First-principles data

A Cr_{Cu} center in wurtz-stannite CdCu2SiSe4 was studied in DD-RSH-CAM, where its (+/0) charge transition level above the VBM equals 1.42 eV and its (+/0) charge transition level below the CBM equals 0.71 eV.
Zn5Pt4Y2 [Fmmm] was studied in r2SCAN, where its principal EFG component V_zz at the Pt site equals -6.02 ×10²¹ V/m² and its η_Q(Pt) equals 0.17.